Computed values

Mg2Al3GaO8 [R-3m] / QSGW / theoretical band gap 8.5 eV